{"formula": "CH2CF2 adsorbed on Ir(111)", "xc": "optB88-vdW//rev-vdW-DF2", "remark": "the same calculation in rev-vdW-DF2 missed its lab check", "binding energy to the surface (negative if bound) [eV]": -1.45, "formation energy referenced to gas-phase CH4, HF and H2 [eV]": 2.22}
{"formula": "amorphous TiO2 with 4.1 OH/nm²", "case": "dicarbonyl(methylcyclopentadienyl)(nitrosyl)molybdenum adsorbed, 10 Pa gas pressure, 1.46 nm² cell", "xc": "transition-state theory on ωB97M-V//r2SCAN+rVV10", "remark": "not checked against measurements; one patch of a glass that a learned potential made", "log10 θ_eq of the intact molecule at 250 °C, neglecting reactions": -4.1}
{"formula": "gaseous IrF(CO)3", "case": "name: tricarbonylfluoroiridium", "xc": "binary-encounter-Bethe (BEB) theory on Hartree-Fock orbitals with an ωB97M-V threshold", "remark": "not checked against measurements; Hartree-Fock's electronic state may differ from DFT's", "total electron impact ionisation cross-section at 70 eV [Å²]": 13.1, "total electron impact ionisation cross-section at 100 eV [Å²]": 13.5, "total electron impact ionisation cross-section at 200 eV [Å²]": 11.8, "total electron impact ionisation cross-section at 500 eV [Å²]": 7.45, "total electron impact ionisation cross-section at 1000 eV [Å²]": 4.66}
{"formula": "Si", "sg": "Fd-3m", "case": "ordered alloy with B on 1 of 32 Si sites, neutral Si31B cell of symmetry I-43m, in tension along [111], other stresses relaxed", "xc": "r2SCAN meta-GGA", "ε_trans along [1-10] at ε_axial = +15% [%]": -1.7, "ε_trans along [1-10] at ε_axial = +16.2% [%]": -1.8, "ε_trans along [1-10] at ε_axial = +16.9% [%]": -1.8}
{"formula": "In-Ga-Zn oxide (amorphous, 10:1:1 metal atomic ratio)", "case": "O atom (of a hydroxyl; neighbours In at 2.24 Å (which has 6 O), In at 2.28 Å (6 O), In at 2.36 Å (6 O); H at 0.974 Å; 0.97 Å from the defect) at interstitial H (charge +1; as a hydroxyl; nearest metals In at 2.5 Å, In at 2.6 Å, In at 2.7 Å, In at 2.9 Å and In at 3.1 Å), smeared by 1 eV, energy axis anchored to the peak position measured for ZnO", "xc": "r2SCAN with half a core hole", "remark": "not checked against measurements; a learned potential made the glass; includes a lasting rearrangement of the glass", "maximum cross section σ_max of the sole O K-edge absorption peak [Mb]": 1.25}
{"formula": "m-hafnia", "case": "arsenic at the hafnium position, total magnetic moment 0 μB for q = -3 and 1 μB for q = -4", "xc": "r2SCAN meta-GGA", "remark": "one charge is never the lowest (negative U); the same atoms are lower as another defect; a lower electronic state was found; it has rearranged away from the named sites; other motions may carry the capture; one vibration describes it poorly; one charge would lose its carrier to a band; the host also self-traps holes; from an extrapolated curve; such barriers missed their lab check, and real ones can be far lower", "Marcus barrier for hole capture in charge state -4 [eV]": 0.31}
{"formula": "hydroxyl-covered (0001) face of alpha-Al2O3 bearing 15.3 bridged OH groups per square nanometre", "case": "O atom (in C3H9HfO3; bonded to C and Hf; accepting an H bond from O; one of 3 alike) of the adsorbed product of the step O-H* + Hf(OMe)4 → O-Hf(OMe)3* + MeOH, surface coverage 0.73 nm⁻²", "xc": "r2SCAN+rVV10", "remark": "the product may have lower forms", "interatomic distance between bonded O and C atoms [angstrom]": 1.40, "interatomic distance between bonded O and Hf atoms [angstrom]": 2.02, "acceptor···H separation in the H bond accepted from O–H [angstrom]": 1.69, "height above the topmost non-hydrogen atom of the adsorbate-free surface [angstrom]": 2.3}
{"formula": "zinc-blende gallium(III) arsenide", "case": "zirconium-vacancy pair (Zr_Ga–V_Ga), in the lowest-lying minimum on its diffusion path", "xc": "DFT (PBEsol)", "remark": "a rival form or path lies close; the same calculation in r2SCAN missed its lab check", "relaxation volume ΔV_rel of the -2 charge state, Fermi energy at the valence band edge [Å³]": -15.5, "relaxation volume in charge state -2 with the Fermi level at the conduction band minimum [Å³]": -49.8}
{"formula": "isolated neutral Sc–Bi atom pair", "case": "collision: head-on, energy: CM frame, electronic state: lowest found", "xc": "scalar-relativistic ωB97M-V", "remark": "not checked against measurements; lacks spin-orbit coupling, which matters here", "turning-point distance for a collision energy of 1 eV [angstrom]": 2.111, "turning-point distance for a collision energy of 3 eV [angstrom]": 1.991, "turning-point distance for a collision energy of 10 eV [angstrom]": 1.769, "turning-point distance for a collision energy of 30 eV [angstrom]": 1.500, "turning-point distance for a collision energy of 100 eV [angstrom]": 1.182}
{"formula": "reaction Ru(cyclo[CCHCHCHCHCH])(tmm)* → Ru(tmm)* + cyclo[CCHCHCHCHCH]* on Ru(0001)", "case": "tmm: trimethylenemethane", "xc": "RPBE//rev-vdW-DF2", "remark": "this method puts whole depositions too far uphill", "reaction energy E_rxn, non-interacting separate adsorbates [eV]": 0.52}
{"formula": "gaseous GaMe2(NiPr2)", "case": "name: (diisopropylamido)dimethylgallium", "xc": "ωB97M-V without VV10//ωB97X-D3(BJ)", "dipole moment μ [D]": 0.23}
{"formula": "transition state of the gas-phase reaction HfCpCl3 + HOSiH2OSiH2OH → Hf(OSiH2OSiH2OH)Cl3 + CpH", "case": "singlet path, step 2 of 2; path: direct proton transfer from the second OH; second reactant: a molecular model of a pair of neighbouring silanols; surface modeled: silica", "xc": "ωB97X-D3(BJ)", "absolute value of the imaginary frequency [cm-1]": 1065, "length of the extra hafnium-oxygen bond connecting the two reaction partners [angstrom]": 2.17, "Mayer bond order of the additional Hf–O bond between the two reactants": 0.56, "total Hirshfeld charge of the reactant 1 fragment [e]": 0.15}
{"formula": "CuAl2", "sg": "I4/mcm", "case": "(211) surface, outer planes as cut: Al/Al/Al/Cu at depths of 0.0/0.1/0.4/0.7 Å, axes: 6.0 × 6.0 × 4.9 Å", "xc": "rev-vdW-DF2", "remark": "not checked against measurements", "work function [eV]": 4.41}
{"formula": "In-Ga-Zn oxide (amorphous, 1:1:2 metal atomic ratio)", "case": "In atom (with a share of the trapped electrons; neighbours O at 2.10, 2.14, 2.20 and 2.43 Å; nearest metal Zn at 2.76 Å; 3.35 Å from the defect) at an O vacancy holding one H (charge -1; as H on metal; the missing O was bonded to 1 In, 1 Ga and 2 Zn; nearest metals Zn at 1.9 Å, Zn at 1.9 Å, In at 2.5 Å, Ga at 2.9 Å and In at 3.4 Å)", "xc": "HSE06 on r2SCAN geometries", "remark": "such values missed their lab check, which had only other elements; a learned potential made the glass; it may ionize in a larger cell; metals trap two of the electrons, and in HSE06 such forms are almost never as stable as charge +1; includes a lasting rearrangement of the glass", "C_Q(¹¹⁵In) [MHz]": -282, "asymmetry η_Q of the quadrupole coupling tensor": 0.49}
{"formula": "aqueous cleavage of the In-O bond of In(OH)2(H2O)-OZn(OH)(H2O)2 (a cluster model of an oxide of In, Ga, Zn or Sn, such as IGZO or ITO) by oxalic acid", "case": "extra explicit H2O: 3, etchant: 1 mol/L, path: alternative to lowest found, mechanism: metal binds incoming group first", "xc": "ωB97M-V/SMD//B3LYP-D4", "remark": "this method missed its lab check; the metal has fewer neighbors than in many solids, so may react far more easily than its film; the metal may hold too few waters; ωB97M-V's barriers on metals are below measured ones; forms with a further bridge, which can be much lower, were left out", "largest free energy barrier at 25 °C measured from the reactants or any preceding minimum [kJ mol⁻¹]": 48.0}
{"formula": "amorphous InGaZnO4", "case": "Ga atom (bonded to 4 O; 3.85 Å from the defect) at an O vacancy (charge 0; the missing O was bonded to 1 In, 2 Ga and 1 Zn; nearest metals Ga at 1.5 Å, Ga at 1.7 Å, Zn at 2.2 Å, In at 2.4 Å and Ga at 3.5 Å)", "xc": "r2SCAN meta-GGA", "remark": "such values missed their lab check; a learned potential made the glass", "⁷¹Ga quadrupolar coupling constant C_Q [MHz]": 27.9, "asymmetry η_Q of the quadrupole coupling tensor": 0.38}
{"formula": "AlCu3", "sg": "Pmmn, orthorhombic", "case": "substitutional Cu on the Al sublattice paired with a single Al vacancy, with b the longer of the a and b axes", "xc": "r2SCAN meta-GGA", "remark": "not checked against measurements; its lowest form is Cu vacancy plus 2 × Cu on Al's site; a lower path may exist", "ΔV_m (c axis) [Å³]": 2.6, "attempt frequency ν* along the c axis (Vineyard) [THz]": 6.3, "modulus of the saddle-point imaginary phonon frequency for c-axis migration [THz]": 2.7}
{"formula": "the (0001) twin boundary in WC-type MoP", "xc": "LAK + Landauer transport", "remark": "the same calculation in r2SCAN missed its lab check on pure metals' clean boundaries", "RA product [fΩ m²]": 0.196, "1 − T̄ (T̄ = mean electron transmission probability) [%]": 12.5, "area-normalized Landauer conductance [×10¹⁵ S/m²]": 0.6364}
{"formula": "Pd3Se2Tl2", "sg": "R-3m, rhombohedral", "case": "r2SCAN-relaxed structure", "xc": "r2SCAN + Boltzmann transport with a constant mean free path", "remark": "not checked against measurements", "three-axis average of the transverse orbital MR at a field-mean free path product of 100 T nm [%]": 2.9, "three-axis average of the transverse orbital MR at a field-mean free path product of 1000 T nm [%]": 75, "ordinary (orbital) longitudinal magnetoresistance averaged over three axes at a field–mean-free-path product of 100 T nm [%]": 1.5, "ordinary (orbital) longitudinal magnetoresistance averaged over three axes at a field–mean-free-path product of 1000 T nm [%]": 30}
{"formula": "Mo3Si", "sg": "Pm-3n", "case": "Pt on Si's site", "xc": "RPBE + defect scattering theory", "remark": "not checked against measurements", "residual resistivity increase per at.% of defects, dilute limit [μΩ cm per at.%]": 17.0}
{"formula": "rhodium metal", "sg": "Fm-3m, cubic", "case": "freestanding 0.67-nm-thick (110)-oriented thin film, slab of 5 atomic layers, ordered O adlayer (9.8 atoms/nm²) on the top surface, 300 K, transport along [001]", "xc": "RPBE on rescaled r2SCAN geometries", "remark": "not checked against measurements; functionals differ widely on its moments", "ballistic conductance per unit width for a Fermi level shift of -0.2 eV [G₀/nm]": 8.27, "ballistic conductance per unit width for a Fermi level shift of -0.1 eV [G₀/nm]": 7.64, "ballistic conductance per unit width for a Fermi level shift of +0.1 eV [G₀/nm]": 7.96, "ballistic conductance per unit width for a Fermi level shift of +0.2 eV [G₀/nm]": 8.23}
{"formula": "isolated neutral S–Rb atom pair", "case": "lowest-energy electronic solution found, vs. two non-interacting atoms", "xc": "scalar-relativistic ωB97M-V", "remark": "not checked against measurements", "V(r = 0.2 Å) [eV]": 10949.7, "V(r = 0.25 Å) [eV]": 6718.9, "V(r = 0.3 Å) [eV]": 4374.9, "V(r = 0.35 Å) [eV]": 3011.7, "V(r = 0.4 Å) [eV]": 2172.7, "V(r = 0.45 Å) [eV]": 1603.6}
{"formula": "cubic indium(III) oxide", "case": "nickel at the indium position, charge 0, spin 1/2, on the In site with 6 O at a mean 2.18 Å, about Ci symmetry, nucleus: Ni with 6 O at 1.96 to 2.18 Å, part of the defect and with the most spin", "xc": "r2SCAN on HSE06 geometries", "remark": "transition-metal guests' couplings missed their lab check; the orbital term is left out, and may be large", "⁶¹Ni anisotropic hyperfine coupling (A_∥ − A_iso)/2 [MHz]": -60.8}
{"formula": "Cu", "sg": "Fm-3m", "case": "adsorbed atomic N on the (111) surface, unreconstructed, with the A step (close-packed, with a square microfacet), on the vicinal (557) surface with terraces 12.4 Å wide, one N per 7.6 Å of step, with N at the step, bonded to 2 Cu of the step's edge and 2 Cu of the step's foot", "xc": "DFT (PBEsol)", "remark": "not checked against measurements", "ΔE vs. lowest-energy terrace site [eV]": -0.69}
{"formula": "gaseous BHI", "case": "name: hydridoiodoboron", "xc": "ωB97M-V//ωB97X-D3(BJ)", "remark": "spin-contaminated", "energy change of the anion on relaxation from the neutral geometry [eV]": -0.65}
{"formula": "F⁻ production by DEA to gas-phase SbFCl with SbCl as the neutral fragment", "xc": "CCSD(T)//ωB97X-D3(BJ)", "remark": "not checked against measurements", "E_th (thermochemical, 0 K) [eV]": 1.01}
{"formula": "gaseous Co(NH2)2", "case": "name: diamidocobalt", "xc": "ωB97X-D3(BJ)", "Hirshfeld charge q(Co) [e]": 0.47, "Hirshfeld fragment charge of each amide (NH2) ligand [e]": -0.23, "Co Hirshfeld spin population": 2.68, "Hirshfeld spin population per amido ligand": 0.16}
{"formula": "amorphous gallium zinc oxide (2:1 Ga:Zn) with one O replaced by N", "case": "O site originally coordinated by three Ga atoms at 1.87, 1.90 and 1.94 Å", "xc": "r2SCAN meta-GGA", "remark": "a learned potential made the glass; not checked against measurements, and a related check on crystals missed; a single hole may be bound too weakly; one site in one model", "effective electron correlation energy (U) [eV]": 0.77}
{"formula": "Σ3 (110) twist grain boundary in bcc Ta", "xc": "PBEsol + Landauer transport", "remark": "the same calculation in r2SCAN missed its lab check", "RA product [fΩ m²]": 0.497, "1 − T̄ (T̄ = mean electron transmission probability) [%]": 46.6, "area-normalized Landauer conductance [×10¹⁵ S/m²]": 0.9383}
{"formula": "amorphous SiO2 with 1.4 free OH per nm²", "case": "top Si atom (originally bonded to 4 O) carrying 4 CF3COO (the surface has 4 H on its O atoms), simulation cell with a 1.45 nm² cross-section parallel to the surface", "xc": "r2SCAN+rVV10", "remark": "a state may be metastable; another bridge of the slab opens too; one patch of a glass that a learned potential made; the site is in a strained three-membered ring; the surface is metastable, as it has a lower form", "Bader charge of the Si atom [e]": 3.35, "overall QTAIM (Bader) charge of the ligands [e]": -3.37, "outward relaxation of the Si atom [angstrom]": 2.46, "shortest bond length between the Si atom and the surface [angstrom]": 1.60, "CN of Si to the surface (remaining bonds, excluding ligands)": 1}
{"formula": "L11 PtCu", "sg": "R-3m", "xc": "r2SCAN meta-GGA", "remark": "not checked against measurements", "S_F, summed over both spins [Å⁻²]": 37.0, "Fermi velocity averaged over the Fermi surface [×10⁵ m/s]": 8.68, "DOS at E_F [states/(eV atom)]": 0.371}
{"formula": "reaction Mo(PhEt)2* → Mo(cyclo[C(CHCH3)CHCHCHCHCH])(PhEt)* + H* on Mo(110) precovered with 9.1 O per nm²", "case": "1.75 nm² cell, PhEt: ethylbenzene", "xc": "rev-vdW-DF2", "remark": "this method missed its lab check on clean surfaces' barriers; includes a transfer of charge that depends on the cell, and is probably overstated", "forward barrier E_a,fwd, referenced to the adsorbed reactant [eV]": 0.70}